DFT results

Crystal & Case & Theory & Remark & Energy of the oxidized interface relative to the stoichiometric one (uncorrected, referenced to O$_2$ at 0 K) [eV per O added] \\
\hline
Rh(111)/Pca2_1-Hf$_{0.5}$Zr$_{0.5}$O$_2$(111)/Rh(111) junction in short circuit & 6 cation planes thick, ordered alloy, fcc Rh strained to fit the film, abrupt single-domain model, polarization counted from cubic fluorite, with 1 O added for each outermost cation at its top interface, polarized toward the top interface & spin-polarized r²SCAN+rVV10 on geometries relaxed without spin & not checked against measurements; includes any change in the interface's reconstruction & -1.96 \\
a shorted capacitor of polar (Pca21) ZrO2 (001) between Ti-ended TiN(111) electrodes & 8 cation planes thick, rock-salt TiN strained to fit the film, abrupt single-domain model, polarization counted from cubic fluorite, with 1/2 O added for each outermost cation at its top interface, polarized toward the top interface & PBEsol with a finer k-mesh on r²SCAN+rVV10 geometries & not checked against measurements; includes any change in the interface's reconstruction & -5.46 \\